r²SCAN predicts that iron disilicide (FeSi₂) in Pnma has an energy of formation of -0.2 eV per atom. In the lab, FeSi2 (β-lebeauite, Cmce) shows a formation enthalpy of -19.4 kcal/mol (298 K).